Simulation summary

monoclinic Y3Ru2Ge4(010) surface (space group C2/m), 4.3 Å thick film by N12 (remark: doubtful: it includes the strain energy of another functional's geometry) -> surface energy 1.60 J/m2
triclinic ScSbSeTe2 (space group P1), neutral point defect V_{Sc} (site 3 of 3), 30-atom supercell, referenced to the pure elements by r²SCAN+D3(BJ) (remark: doubtful: the cell, or its vacuum, may be too small for this result) -> formation energy 5.12 eV
monoclinic Au3Sn2Sb(010) surface (space group C2/c), 8.5 Å thick film by r²SCAN -> mean distance to the nearest neighbour 2.687 Å, distance between the film's outermost nuclei 6.556 Å, shortest distance between two atoms 2.624 Å
cubic Sc3AlO (space group Pm-3m), point defect Zn_{Al}, 1-in-8 replacement by PBEsol -> substitution energy 0.20 eV
monoclinic Rb3KAg2P2 (space group Pm), neutral point defect V_{K}, 32-atom supercell by r²SCAN -> net spin moment of the cell 1 μB, largest spin moment on one atom 0.099 μB
rhombohedral Hf2Zr2MoC5 (space group R3m), neutral point defect V_{C} (site 4 of 5), 30-atom supercell by HSEsol -> density of states within about 0.4 eV of the Fermi level 0.170 states/eV per atom
L21 MnCo2Ge, point defect Fe_{Ge}, 1-in-8 replacement by r²SCAN -> density of states within about 0.4 eV of the Fermi level 0.388 states/eV per atom, spin polarisation near the Fermi level 55.07 %, net spin moment of the cell 44.03 μB, largest spin moment on one atom 3.232 μB
Hf3ZrO8 (space group P-42m) by MACE-MPA-0 (machine-learned potential) (remark: doubtful: this method may have relaxed the cell to another structure than the given one) -> volume 11.4 Å³/atom
tetragonal PtAu2Zn (space group P4mm), point defect Mg_{Zn}, 1-in-8 replacement by LDA -> density of states within about 0.4 eV of the Fermi level 0.309 states/eV per atom
monoclinic La3MnRu5Sb6 (space group P2), pair in the far arrangement by r²SCAN -> shortest distance between the two Mn atoms 6.435 Å
tetragonal YGe (space group I41/amd) by PBEsol -> volume 22.1 Å³/atom
tetragonal Ru2CoCuAl2(110) surface (space group P4/mmm), 6.1 Å thick film by PBEsol -> mean distance to the nearest neighbour 2.478 Å, distance between the film's outermost nuclei 4.289 Å, shortest distance between two atoms 2.414 Å
orthorhombic Hf3Ru4Al (space group Pmmm) by LDA (remark: doubtful: it includes the strain energy of another functional's geometry) -> formation energy -0.75 eV/atom
orthorhombic YFeAl4 (space group Pmma) by r²SCAN+rVV10 -> density of states within about 0.4 eV of the Fermi level 0.475 states/eV per atom
β-wolfram, point defect Ti_{W} (14-fold site), x_Ti = 12.5% by HSE03 -> density of states within about 0.4 eV of the Fermi level 0.573 states/eV per atom
monoclinic ScGaAl2N4 (space group Pm) by GW (G0W0@PBEsol) -> theoretical band gap 4.25 eV